First-principles data

| Compound | Case | Method | Remark | NQCC C_Q for ¹⁷O [MHz] |
|---|---|---|---|---|
| a-In-Zn-O (cation ratio In:Zn = 2:1) | O atom (bonded to 2 In and 1 Zn at 1.98 to 2.24 Å), defect-free, quenched sample 3 | LAK on r²SCAN geometries | such values missed their lab check; a learned potential made the glass | 2.67 |